* MnCo8 [I4/mmm]: r²SCAN cell volume per atom 11.1 Å³/atom
* Ca4Rh3H12 [Im-3m]: r²SCAN cell volume per atom 10.1 Å³/atom
* nickel ruthenium aluminum silicide Ni6Ru2Al7Si2 [P-3m1]: r²SCAN cell volume per atom 12.5 Å³/atom
* PbICl [Pnma]: r2SCAN+rVV10 formation energy from the elements -1.10 eV/atom
* CuLiSiS3 [Cc]: HSE06 calculated direct band gap 3.28 eV
* CrSn2O12P2 [P-1]: r2SCAN+rVV10 bulk elastic modulus 48 GPa
* Co2TeO6 [P321]: r2SCAN+U shear modulus of elasticity 79 GPa, Young's modulus of elasticity 207 GPa
* lithium beryllium oxide Li2BeO2 [P21/c], neutral O vacancy: r²SCAN total magnetic moment difference (cell with one vacancy minus perfect cell) 0.00 Bohr magnetons
* cobalt oxide CoO2 [I41/amd], (110) face, on: cation: r2SCAN+U (remark: with the NH3 split) energy of adsorption of NH3 at a metal or metalloid ion site -1.34 eV
* Dy3O4I [P4/mmm]: r²SCAN bulk elastic modulus 71 GPa
* Zr2GePS2 [P-4m2]: r²SCAN ρ 5.56 g cm⁻³, formation energy ΔEcp relative to the most competing phases 58 meV atom⁻¹, cohesive energy 5.45 eV/atom, electronic density of states at the Fermi level N(EF) 0.28 per eV per atom
* Ag3TaTe4 [P-43m]: r²SCAN formation energy from the elements -0.27 eV/atom